DFT results

| Formula | Space group | Case | Theory | Remark | Phonon thermal conductivity at room temperature including only the defect's force-constant perturbation and not its mass [W/mK] |
|---|---|---|---|---|---|
| 4H-SiC | P63mc | interstitial W, 4H polytype, neutral, 1e20 defects/cm³, averaged over directions | r2SCAN + T-matrix and Boltzmann transport | this method missed its lab check | 211 |